Relaxed structures from a DFT study of an O vacancy near the interface of nitrided SiO2 on 4H-SiC(11-20)

They can include metastable forms and reference structures, such as a clean host or a free molecule. Learned potentials proposed many of the starting structures, and made any amorphous part.

A periodic cell (C68H4N12O59Si107, charge +1, net moment 1 μB), relaxed in r2SCAN:
250
Lattice="10.6618 0 0 0 10.0772 0 0.2082 1.0451 27.3764" pbc="T T T"
Si 2.64 0.177 0.6
C 2.728 2.136 0.56
Si 0.955 2.88 0.639
Si 8.03 0.381 0.747
Si 9.966 5.381 0.708
Si 6.199 7.811 0.7
C 6.315 9.682 0.692
Si 6.275 2.848 0.765
Si 4.6 5.29 0.782
Si 0.95 7.837 0.777
N 1.014 9.601 0.846
N 7.866 2.136 0.886
N 0.889 4.642 0.853
N 6.224 4.603 0.888
N 4.627 7.041 0.901
N 10.022 7.133 0.894
C 0.048 2.125 2.127
C 8.942 4.663 2.13
C 7.214 7.169 2.137
C 3.627 9.661 2.119
Si 0.084 0.236 2.171
Si 5.386 0.261 2.194
C 5.359 2.145 2.231
Si 3.594 2.746 2.201
Si 8.918 2.771 2.168
C 3.595 4.642 2.218
Si 1.833 5.272 2.206
Si 7.174 5.281 2.193
C 1.885 7.152 2.221
Si 3.653 7.755 2.207
Si 8.989 7.796 2.18
C 8.972 9.695 2.172
Si 2.728 0.222 3.706
Si 8.076 0.249 3.738
C 2.703 2.12 3.721
C 8.07 2.151 3.741
Si 0.927 2.754 3.717
C 0.944 4.646 3.744
Si 9.831 5.282 3.729
C 9.839 7.183 3.745
Si 6.306 7.801 3.724
C 0.948 9.688 3.734
C 6.294 9.692 3.722
Si 6.28 2.769 3.755
C 6.293 4.662 3.753
Si 4.505 5.277 3.76
C 4.526 7.178 3.76
Si 0.965 7.795 3.752
Si 0.068 0.244 5.275
Si 5.401 0.244 5.267
C 0.057 2.137 5.267
C 5.389 2.139 5.28
Si 3.608 2.756 5.269
Si 8.946 2.766 5.281
C 3.612 4.645 5.285
C 8.946 4.654 5.27
Si 1.836 5.277 5.28
Si 7.172 5.287 5.284
C 1.85 7.174 5.281
C 7.183 7.182 5.267
Si 3.628 7.802 5.283
Si 8.957 7.804 5.28
C 3.623 9.69 5.257
C 8.953 9.693 5.275
C 2.724 2.14 6.814
C 8.055 2.144 6.819
Si 0.948 2.764 6.807
Si 6.278 2.768 6.816
C 0.949 4.652 6.816
C 6.281 4.657 6.82
Si 4.505 5.284 6.818
Si 9.838 5.287 6.81
C 4.512 7.18 6.82
C 9.844 7.181 6.813
Si 0.958 7.804 6.811
Si 6.288 7.807 6.804
C 0.956 9.692 6.815
C 6.285 9.695 6.808
Si 2.731 10.324 6.805
Si 8.062 10.327 6.812
C 10.721 2.143 8.346
C 8.945 4.656 8.349
Si 1.838 5.288 8.347
C 1.848 7.182 8.341
C 7.178 7.185 8.339
Si 8.954 7.808 8.343
C 3.62 9.698 8.349
C 8.952 9.697 8.349
Si 5.396 10.33 8.344
C 5.389 2.147 8.351
Si 3.613 2.769 8.355
Si 8.944 2.768 8.355
C 3.614 4.657 8.354
Si 7.171 5.292 8.351
Si 3.623 7.809 8.351
Si 0.067 10.327 8.353
C 2.721 2.147 9.906
C 8.05 2.148 9.899
Si 0.941 2.767 9.885
Si 6.274 2.775 9.884
C 0.945 4.655 9.884
C 6.279 4.663 9.891
Si 4.505 5.293 9.885
Si 9.83 5.287 9.884
C 4.519 7.19 9.891
C 9.847 7.183 9.876
Si 0.964 7.807 9.87
Si 6.294 7.813 9.872
C 0.959 9.696 9.898
C 6.288 9.702 9.881
Si 2.734 10.329 9.893
Si 8.064 10.332 9.885
C 10.715 2.146 11.422
C 5.39 2.163 11.425
Si 3.602 2.781 11.446
Si 8.929 2.762 11.444
C 3.624 4.671 11.425
C 8.928 4.656 11.431
Si 1.839 5.284 11.41
Si 7.155 5.3 11.426
C 1.859 7.188 11.392
C 7.183 7.198 11.405
Si 3.639 7.814 11.426
Si 8.97 7.815 11.405
C 3.626 9.71 11.443
C 8.951 9.707 11.425
Si 5.409 10.34 11.414
Si 10.73 10.326 11.437
Si 9.845 5.301 12.935
C 9.894 7.188 12.938
Si 0.996 7.806 12.935
C 8.027 2.142 13.026
C 2.681 2.163 13.039
Si 0.903 2.746 12.984
Si 6.259 2.783 12.979
C 0.933 4.645 12.96
C 6.266 4.675 13.014
Si 4.483 5.305 12.982
C 4.56 7.188 12.998
Si 6.328 7.816 12.961
C 0.967 9.696 13.024
C 6.31 9.711 12.972
Si 8.085 10.317 12.989
Si 2.724 10.356 12.983
N 2.002 7.125 14.209
N 10.583 2.035 14.295
N 5.247 2.148 14.284
N 3.494 4.645 14.306
N 7.333 7.168 14.259
N 9.025 9.603 14.331
Si 1.876 5.39 14.392
Si 7.238 5.415 14.449
Si 3.574 7.837 14.433
Si 8.95 7.84 14.412
Si 5.378 10.458 14.401
Si 8.996 2.786 14.514
Si 3.657 2.894 14.468
C 8.988 4.689 14.523
C 3.668 9.7 14.468
Si 10.616 10.359 14.473
H 3.152 10.055 15.374
O 0.907 5.178 15.718
O 9.636 7.132 15.737
O 6.334 10.084 15.691
H 8.424 2.292 15.789
O 6.433 5.047 15.812
Si 9.964 5.52 15.882
O 4.111 7.304 15.876
O 3.162 2.574 16.018
O 0.521 9.92 15.955
O 4.097 4.765 17.126
Si 5.675 5.164 17.205
Si 6.139 10.044 17.262
Si 1.262 10.311 17.345
Si 3.275 3.408 17.418
O 9.46 5.047 17.356
Si 4.444 7.622 17.406
O 4.791 9.206 17.586
O 5.709 6.675 17.795
O 6.25 1.454 17.852
O 0.426 1.396 18.128
O 1.821 3.624 18.067
O 7.265 9.26 18.147
O 6.363 4.1 18.217
O 3.22 7.278 18.406
O 1.342 9.084 18.432
O 4.147 2.658 18.593
Si 5.756 2.705 18.722
Si 9.747 4.976 18.932
Si 0.885 2.678 18.995
O 0.306 5.981 19.301
Si 2.427 8.316 19.346
O 10.194 3.482 19.381
Si 7.337 9.319 19.735
O 8.479 5.453 19.854
O 3.575 9.277 19.983
O 6.329 2.536 20.239
O 8.245 10.571 20.229
O 1.756 2.249 20.291
O 7.403 7.862 20.289
O 1.716 7.654 20.637
Si 0.498 6.621 20.774
O 6.022 10.069 20.771
Si 8.298 6.67 20.913
Si 7.128 1.395 21.005
O 9.753 7.33 21.195
Si 4.38 9.743 21.265
O 3.831 1.112 21.666
Si 2.38 1.878 21.718
O 0.773 5.475 21.875
O 7.506 6.28 22.232
O 7.703 1.888 22.391
O 4.398 8.644 22.424
O 1.287 0.928 22.453
O 2.707 3.161 22.641
O 9.421 3.977 22.696
Si 10.636 4.973 23.192
Si 8.101 3.216 23.284
O 6.74 4.092 23.286
Si 6.708 5.697 23.513
O 5.215 6.35 23.591
Si 4.954 7.952 23.799
O 10.013 6.21 23.982
O 6.437 8.551 23.971
Si 1.054 10.814 24.051
Si 2.302 3.365 24.202
O 1.043 4.363 24.216
O 10.147 10.783 24.375
O 1.86 9.521 24.528
O 1.743 1.982 24.814
O 8.53 2.766 24.764
O 7.555 5.966 24.866
O 8.882 8.205 25.039
O 7.599 10.488 25.024
O 3.546 3.828 25.091
O 4.034 8.327 25.067
Si 9.026 6.6 25.184
Si 7.437 8.905 25.185
Si 8.932 1.282 25.263
Si 2.846 9.191 25.775
Si 4.034 4.016 26.626
O 9.539 6.091 26.616
O 6.862 8.383 26.587
O 3.39 10.511 26.595
O 9.23 1.214 26.831
O 5.589 3.488 26.808
H 0.427 3.614 26.775
O 4.118 5.643 26.842
O 1.925 8.357 26.805
H 5.989 11.087 27.18

A periodic cell (C68H4N12O59Si107, charge +1, net moment 1 μB), relaxed in r2SCAN:
250
Lattice="10.6618 0 0 0 10.0772 0 0.2082 1.0451 27.3764" pbc="T T T"
Si 2.644 0.179 0.604
C 2.733 2.136 0.557
Si 0.96 2.881 0.638
Si 8.033 0.383 0.749
Si 9.973 5.382 0.713
Si 6.202 7.812 0.706
C 6.318 9.683 0.696
Si 6.279 2.848 0.766
Si 4.601 5.287 0.779
Si 0.953 7.839 0.778
N 1.018 9.603 0.848
N 7.87 2.138 0.887
N 0.895 4.643 0.857
N 6.227 4.603 0.888
N 4.63 7.04 0.9
N 10.026 7.135 0.898
C 0.051 2.125 2.126
C 8.945 4.663 2.131
C 7.216 7.169 2.14
C 3.63 9.661 2.122
Si 0.087 0.237 2.172
Si 5.388 0.262 2.197
C 5.362 2.145 2.232
Si 3.597 2.747 2.199
Si 8.922 2.772 2.169
C 3.599 4.642 2.217
Si 1.837 5.273 2.208
Si 7.176 5.281 2.194
C 1.888 7.153 2.222
Si 3.656 7.755 2.208
Si 8.992 7.797 2.183
C 8.974 9.696 2.173
Si 2.73 0.221 3.708
Si 8.078 0.248 3.74
C 2.705 2.12 3.72
C 8.073 2.151 3.742
Si 0.929 2.754 3.718
C 0.946 4.646 3.746
Si 9.833 5.282 3.731
C 9.841 7.183 3.748
Si 6.308 7.8 3.727
C 0.95 9.688 3.736
C 6.296 9.692 3.725
Si 6.282 2.768 3.756
C 6.296 4.662 3.754
Si 4.507 5.277 3.76
C 4.529 7.177 3.761
Si 0.967 7.795 3.754
Si 0.07 0.243 5.276
Si 5.403 0.243 5.269
C 0.059 2.136 5.267
C 5.391 2.138 5.281
Si 3.61 2.755 5.27
Si 8.948 2.764 5.282
C 3.614 4.644 5.285
C 8.948 4.653 5.272
Si 1.837 5.276 5.282
Si 7.174 5.286 5.286
C 1.852 7.173 5.283
C 7.185 7.181 5.27
Si 3.63 7.8 5.285
Si 8.958 7.803 5.282
C 3.624 9.689 5.259
C 8.955 9.692 5.277
C 2.725 2.139 6.814
C 8.056 2.142 6.821
Si 0.949 2.763 6.807
Si 6.279 2.767 6.818
C 0.95 4.65 6.817
C 6.282 4.655 6.822
Si 4.505 5.282 6.82
Si 9.838 5.285 6.812
C 4.513 7.178 6.821
C 9.845 7.179 6.816
Si 0.959 7.802 6.812
Si 6.288 7.805 6.806
C 0.957 9.691 6.816
C 6.286 9.693 6.81
Si 2.731 10.322 6.806
Si 8.063 10.325 6.814
C 10.721 2.14 8.346
Si 1.838 5.285 8.349
C 1.848 7.179 8.342
C 7.179 7.183 8.341
Si 8.954 7.806 8.346
Si 5.396 10.328 8.346
C 5.389 2.144 8.352
Si 3.613 2.766 8.357
Si 8.944 2.766 8.357
C 3.614 4.655 8.355
C 8.945 4.654 8.351
Si 7.171 5.289 8.354
Si 3.623 7.806 8.352
C 3.62 9.695 8.35
C 8.953 9.694 8.352
Si 0.067 10.325 8.354
C 2.721 2.144 9.906
C 8.05 2.145 9.901
Si 0.941 2.764 9.885
Si 6.273 2.772 9.886
C 0.944 4.652 9.885
C 6.278 4.66 9.894
Si 4.504 5.29 9.887
Si 9.829 5.285 9.887
C 4.518 7.186 9.89
C 9.846 7.18 9.879
Si 0.963 7.804 9.871
Si 6.293 7.81 9.875
C 0.958 9.693 9.9
C 6.288 9.698 9.883
Si 2.734 10.326 9.894
Si 8.064 10.329 9.888
C 10.714 2.142 11.421
C 5.389 2.159 11.426
Si 3.601 2.776 11.448
Si 8.928 2.759 11.446
C 3.622 4.667 11.427
C 8.926 4.652 11.434
Si 1.837 5.28 11.412
Si 7.153 5.296 11.43
C 1.857 7.185 11.393
C 7.182 7.194 11.408
Si 3.638 7.809 11.425
Si 8.968 7.812 11.408
C 3.626 9.706 11.444
C 8.95 9.704 11.431
Si 5.409 10.336 11.417
Si 10.73 10.323 11.439
Si 9.841 5.297 12.939
C 9.891 7.185 12.94
Si 0.994 7.802 12.936
C 8.024 2.139 13.029
C 2.679 2.157 13.039
Si 0.901 2.744 12.983
Si 6.256 2.778 12.982
C 0.93 4.641 12.961
C 6.264 4.671 13.019
Si 4.479 5.297 12.986
C 4.558 7.181 12.994
Si 6.325 7.811 12.963
C 0.967 9.692 13.026
C 6.309 9.706 12.976
Si 8.085 10.314 12.996
Si 2.724 10.35 12.985
N 1.998 7.118 14.208
N 10.577 2.036 14.287
N 5.245 2.142 14.284
N 3.489 4.633 14.311
N 7.332 7.166 14.265
N 9.031 9.602 14.341
Si 1.874 5.383 14.394
Si 3.57 7.83 14.426
Si 8.949 7.837 14.414
Si 5.374 10.453 14.405
Si 8.994 2.784 14.514
Si 3.653 2.88 14.475
C 8.983 4.687 14.53
Si 7.231 5.411 14.457
C 3.663 9.693 14.473
Si 10.624 10.363 14.474
H 3.126 10.039 15.366
O 0.906 5.174 15.721
O 9.641 7.132 15.742
O 6.338 10.091 15.691
H 8.428 2.286 15.791
O 6.419 5.046 15.818
Si 9.963 5.515 15.887
O 4.117 7.269 15.852
O 0.594 9.976 15.948
O 3.168 2.536 16.024
O 4.072 4.742 17.128
Si 5.648 5.155 17.206
Si 6.106 10.039 17.258
Si 3.257 3.379 17.419
O 9.466 5.047 17.365
Si 4.417 7.611 17.382
O 4.749 9.202 17.534
Si 0.335 9.982 17.561
O 5.674 6.666 17.8
O 6.22 1.444 17.862
O 1.792 3.572 18.047
O 0.281 1.427 18.117
O 6.341 4.094 18.22
O 7.214 9.246 18.156
O 3.175 7.278 18.365
O 1.58 9.312 18.374
O 4.127 2.65 18.611
Si 5.736 2.7 18.731
Si 9.758 5.002 18.942
Si 0.844 2.653 18.987
O 0.305 6.032 19.287
Si 2.482 8.379 19.314
O 10.21 3.524 19.424
Si 7.33 9.327 19.739
O 8.486 5.478 19.859
O 3.715 9.195 19.984
O 6.329 2.537 20.243
O 8.257 10.584 20.193
O 1.726 2.185 20.264
O 7.387 7.873 20.3
O 1.678 7.771 20.578
Si 0.502 6.695 20.751
O 6.061 10.083 20.823
Si 8.301 6.694 20.917
Si 7.161 1.413 20.998
O 9.748 7.379 21.182
Si 4.421 9.729 21.292
O 3.809 1.082 21.646
Si 2.36 1.849 21.697
O 0.807 5.565 21.864
O 7.529 6.299 22.245
O 1.27 0.912 22.45
O 7.779 1.917 22.362
O 4.414 8.648 22.464
O 2.697 3.14 22.611
O 9.477 4.018 22.689
Si 10.683 5.03 23.178
Si 8.164 3.238 23.269
O 6.791 4.097 23.283
Si 6.738 5.701 23.522
O 5.24 6.342 23.612
Si 4.975 7.943 23.828
O 10.046 6.247 23.986
O 6.457 8.546 23.986
Si 1.062 10.81 24.051
Si 2.317 3.369 24.178
O 1.103 4.419 24.189
O 10.16 10.746 24.393
O 1.901 9.535 24.523
O 8.59 2.768 24.745
O 1.72 2.005 24.797
O 7.587 5.969 24.872
O 7.607 10.5 25.023
O 3.569 3.804 25.077
O 8.9 8.219 25.059
O 4.054 8.316 25.096
Si 9.051 6.614 25.19
Si 7.453 8.915 25.197
Si 8.95 1.281 25.263
Si 2.863 9.193 25.783
Si 4.041 4.009 26.617
O 9.559 6.091 26.618
O 6.873 8.39 26.594
O 3.399 10.517 26.601
O 9.233 1.218 26.834
O 5.597 3.484 26.807
H 0.431 3.62 26.772
O 4.123 5.637 26.837
O 1.926 8.364 26.803
H 5.992 11.087 27.183

A periodic cell (C68H4N12O59Si107, charge +1, net moment 1 μB), relaxed in r2SCAN:
250
Lattice="10.6618 0 0 0 10.0772 0 0.2082 1.0451 27.3764" pbc="T T T"
Si 2.627 0.156 0.582
C 2.716 2.12 0.562
Si 0.94 2.87 0.631
Si 8.013 0.397 0.712
Si 9.934 5.377 0.667
Si 6.193 7.807 0.698
C 6.298 9.682 0.695
Si 6.262 2.848 0.782
Si 4.58 5.28 0.774
Si 0.932 7.826 0.767
N 7.845 2.145 0.915
N 0.861 4.633 0.852
N 6.203 4.599 0.902
N 4.618 7.03 0.908
N 10.004 7.126 0.899
N 0.999 9.591 0.852
C 0.034 2.119 2.136
C 8.925 4.661 2.125
C 3.61 9.651 2.126
Si 0.068 0.23 2.164
Si 5.369 0.256 2.19
C 5.339 2.139 2.248
Si 3.572 2.736 2.198
Si 8.903 2.771 2.174
C 3.572 4.634 2.221
Si 1.806 5.264 2.198
Si 7.155 5.279 2.195
C 1.865 7.145 2.227
C 7.196 7.165 2.152
Si 3.637 7.745 2.203
Si 8.972 7.792 2.173
C 8.954 9.694 2.152
Si 2.712 0.211 3.704
Si 8.062 0.242 3.727
C 2.685 2.111 3.73
Si 0.906 2.745 3.721
Si 9.809 5.277 3.722
Si 6.29 7.793 3.727
C 0.93 9.679 3.744
C 6.277 9.684 3.729
C 8.055 2.145 3.754
Si 6.259 2.761 3.762
C 0.924 4.637 3.752
C 6.275 4.655 3.763
Si 4.48 5.268 3.76
C 4.508 7.168 3.769
C 9.82 7.177 3.751
Si 0.949 7.786 3.754
Si 0.052 0.234 5.283
Si 5.386 0.234 5.27
C 0.04 2.127 5.282
C 5.371 2.129 5.294
Si 3.584 2.745 5.277
Si 8.923 2.757 5.292
C 3.594 4.635 5.295
C 8.929 4.646 5.279
Si 1.81 5.267 5.287
Si 7.148 5.279 5.291
C 1.83 7.164 5.296
C 7.163 7.172 5.28
Si 3.611 7.791 5.291
Si 8.941 7.796 5.285
C 3.603 9.68 5.269
C 8.934 9.683 5.28
C 2.705 2.128 6.828
C 8.037 2.133 6.836
Si 0.922 2.753 6.825
Si 6.253 2.758 6.829
C 0.93 4.64 6.833
C 6.264 4.646 6.834
Si 4.479 5.273 6.832
Si 9.812 5.277 6.823
C 4.491 7.168 6.837
C 9.823 7.169 6.829
Si 0.941 7.793 6.829
Si 6.271 7.797 6.817
C 0.934 9.68 6.837
C 6.264 9.683 6.818
Si 2.713 10.312 6.819
Si 8.046 10.316 6.822
C 5.369 2.134 8.363
C 10.702 2.129 8.371
Si 3.586 2.756 8.376
Si 8.919 2.755 8.379
C 3.595 4.644 8.371
C 8.928 4.643 8.368
Si 1.811 5.274 8.372
Si 7.146 5.28 8.37
C 1.826 7.168 8.367
C 7.158 7.171 8.356
Si 3.605 7.796 8.376
Si 8.938 7.795 8.366
C 3.596 9.685 8.369
C 8.931 9.683 8.367
Si 5.378 10.318 8.357
Si 10.71 10.314 8.384
C 2.699 2.132 9.923
C 8.031 2.133 9.922
Si 0.914 2.75 9.921
Si 6.248 2.762 9.904
C 0.926 4.64 9.91
C 6.261 4.649 9.908
Si 4.48 5.28 9.912
Si 9.806 5.272 9.916
C 4.496 7.175 9.917
C 9.826 7.167 9.901
Si 0.945 7.793 9.911
Si 6.276 7.8 9.898
C 0.932 9.681 9.941
C 6.264 9.687 9.89
Si 2.711 10.314 9.924
Si 8.046 10.317 9.913
C 5.367 2.147 11.433
C 3.605 4.656 11.448
Si 1.815 5.266 11.45
C 1.836 7.173 11.434
C 7.166 7.18 11.426
Si 8.955 7.798 11.445
Si 5.384 10.323 11.429
C 10.691 2.126 11.459
Si 8.904 2.744 11.481
Si 3.575 2.764 11.473
C 8.912 4.639 11.461
Si 7.135 5.284 11.454
Si 3.618 7.798 11.47
C 3.594 9.695 11.471
C 8.927 9.688 11.452
Si 10.705 10.306 11.506
Si 0.874 2.718 13.037
Si 6.237 2.771 12.996
C 0.917 4.624 12.994
C 6.253 4.66 13.027
Si 4.468 5.29 13.015
Si 9.828 5.281 12.982
C 4.541 7.173 13.03
C 9.877 7.168 12.974
Si 0.986 7.789 13.003
Si 6.306 7.799 12.991
C 6.276 9.693 12.96
Si 2.689 10.339 13.029
Si 8.052 10.297 13.026
C 2.653 2.145 13.051
C 8.006 2.126 13.053
C 0.932 9.677 13.114
N 10.556 2.002 14.348
N 5.213 2.141 14.268
N 3.481 4.625 14.323
N 2.011 7.105 14.261
N 7.311 7.139 14.283
Si 1.873 5.37 14.432
N 8.985 9.575 14.353
Si 5.336 10.455 14.392
Si 3.632 2.872 14.487
Si 7.221 5.382 14.485
Si 3.586 7.827 14.507
Si 8.919 7.816 14.458
C 3.636 9.692 14.498
Si 8.974 2.766 14.56
C 8.98 4.668 14.569
Si 10.565 10.327 14.622
H 3.128 10.046 15.406
O 6.342 10.095 15.587
O 0.907 5.152 15.742
H 8.385 2.262 15.819
O 6.415 4.958 15.813
O 9.63 7.11 15.765
Si 9.969 5.498 15.943
O 4.212 7.355 15.926
O 3.127 2.514 16.002
O 0.318 9.896 16.162
O 4.122 4.677 17.141
Si 5.702 5.057 17.247
Si 6.462 10.014 17.171
Si 3.323 3.301 17.428
O 9.55 5.057 17.438
Si 4.644 7.629 17.463
O 7.885 9.373 17.525
O 5.22 9.12 17.682
O 6.461 1.422 17.754
O 5.805 6.559 17.815
Si 0.246 9.94 17.831
O 1.885 3.543 18.091
O 0.339 1.434 18.193
O 6.4 4.002 18.237
O 3.382 7.409 18.436
O 4.236 2.473 18.488
O 1.584 9.259 18.457
Si 5.845 2.558 18.697
Si 8.755 9.397 18.901
Si 9.887 5.027 19.021
Si 0.933 2.65 19.052
O 0.456 6.045 19.35
Si 2.648 8.478 19.399
O 10.328 3.548 19.491
O 8.19 8.084 19.692
O 8.636 5.514 19.93
O 8.345 10.644 19.892
O 3.815 9.399 20.033
O 6.331 2.334 20.201
O 1.831 2.15 20.293
O 1.893 7.768 20.64
Si 0.717 6.695 20.822
Si 8.518 6.919 20.756
Si 7.235 1.191 20.909
O 9.983 7.354 21.324
O 6.158 10.104 21.313
Si 4.558 9.807 21.414
O 3.812 1.092 21.845
Si 2.383 1.83 21.762
O 1.062 5.577 21.938
O 7.474 6.721 21.973
O 8.02 1.931 22.125
O 1.229 0.929 22.473
O 4.315 8.617 22.484
O 2.635 3.165 22.646
O 9.686 4.051 22.664
O 7.019 4.265 22.846
Si 8.291 3.265 23.017
Si 0.177 5.079 23.203
Si 6.853 5.841 23.211
O 5.31 6.333 23.478
Si 4.938 7.902 23.787
O 10.191 6.32 23.984
O 6.387 8.548 24.043
Si 1.016 10.819 24.064
Si 2.315 3.356 24.217
O 1.173 4.476 24.316
O 10.113 10.773 24.396
O 8.493 2.796 24.567
O 7.68 6 24.611
O 1.838 9.532 24.552
O 1.687 2.001 24.835
O 8.89 8.252 25.034
O 7.551 10.514 25.036
O 3.61 3.728 25.092
Si 9.088 6.648 25.094
O 3.996 8.221 25.087
Si 8.869 1.351 25.178
Si 7.431 8.924 25.187
Si 2.838 9.144 25.756
Si 4.043 3.984 26.617
O 9.502 6.117 26.576
O 6.907 8.38 26.617
O 3.384 10.465 26.608
O 9.171 1.333 26.767
O 5.593 3.463 26.837
H 0.395 3.595 26.783
O 4.105 5.612 26.847
O 1.91 8.333 26.815
H 5.968 11.072 27.179
